At the r2SCAN+rVV10 level, tetragonal BaPPt2 (#141) shows a formation energy per atom of -1.00 eV per atom.